Computed values

V$_{7}$Mo$_{2}$(1 0 0) (C2/m) (slab thickness = 9.0 Å) was studied in r²SCAN+D3(BJ)-ATM, where its E$_{vac}$ − E$_{F}$ equals 3.82 eV.
Ag$_{Ru}$ (site 3 of 5) in Ru$_{3}$Rh (P-6m2) (2.78% Ag doping) was studied in DFT-HSE06, where its density of states N(E) averaged over approximately E$_{F}$ ± 0.4 eV equals 0.709 states/eV per atom.
Within rev-vdW-DF2, Cd$_{Zn}$ in Zn$_{2}$Al$_{7}$ (P-31m) (1/6 substitution) (remark: doubtful) is found to have a density of states N(E) averaged over approximately E$_{F}$ ± 0.4 eV of 0.336 states/eV per atom.
The (110) surface of LiZrRhPb (F-43m) (6.9 Å film) was studied in DFT-r2SCAN, where its surface energy equals 1.44 J/m^2.
Mg$_{2}$Rh$_{3}$Ge$_{2}$ (R-3m) was studied in PET-MAD-S 1.6 (machine-learned potential), where its C$_{44}$ equals 57.50 GPa, its Poisson's ratio (Voigt–Reuss–Hill average) equals 0.335, its polycrystalline longitudinal elastic wave velocity v$_{l}$ equals 4.884 km/s, its v$_{t}$ (polycrystal) equals 2.431 km/s and its θ$_{D}$ from elastic constants equals 324.8 K.
Within DFT-PBEsol, PdAgSn$_{4}$(1 0 1) (P4/mmm) (slab thickness = 7.6 Å) is found to have a surface energy of 0.56 J/m^2.
InGa3Al4As8 (Pm) was studied in DFT-PBEsol, where its calculated maximum bandgap in the neighbourhood of the Fermi energy equals 0.719 eV and its calculated energy gap between occupied and unoccupied states equals 0.719 eV.
GaAl$_{2}$In$_{3}$P$_{3}$Sb$_{3}$ (Pmm2) was studied in DFT-r2SCAN, where its B$_{0}$ equals 61 GPa.
Within DFT-PBEsol, ZrAgAl (Cmcm) is found to have a cell volume per atom of 18.0 Å3/atom.
Within PBEsol+DMFT, V$_{2}$AlN(11-20) (R-3m) (slab thickness = 5.7 Å) is found to have a largest long-lived d-shell local moment in the paramagnetic state of 0.543 Bohr magnetons, a largest instantaneous d-shell magnetic moment of 1.935 Bohr magnetons and a quasiparticle mass enhancement of 1.445.
Within optB88-vdW, Sn$_{Sb}$ in MgCuSb (Pnma) (1/16 substitution) is found to have a density of states N(E) averaged over approximately E$_{F}$ ± 0.4 eV of 0.157 states/eV per atom.
Within DFT-PBEsol, Pt$_{2}$PTe$_{3}$ (P-3m1) is found to have a cell volume per atom of 22.5 Å3/atom.
Within DFT-PBEsol, ZrCuSiP (P4/nmm) (remark: doubtful) is found to have a density of states N(E) averaged over approximately E$_{F}$ ± 0.4 eV of 0.175 states/eV per atom.
Within r²SCAN+D3(BJ)-ATM, the Sn_As defect in RbK2Cu3As2 (#166) (on 1 of 8 sublattice sites) is found to have a calculated maximum bandgap in the neighbourhood of the Fermi energy of 0.718 eV and a calculated energy gap between occupied and unoccupied states of 0.000 eV.
W$_{Te}$ in beta-tellurium trioxide (1/8 substitution) was studied in DFT-PBEsol (remark: doubtful: two programs disagree under PBEsol), where its energy of substitution equals -4.75 eV.
Li substituting for Al in Pt3Al (P4/mbm) (1 in 8) was studied in SG4 (remark: doubtful: it includes the strain energy of another functional's geometry), where its energy of substitution equals 1.54 eV.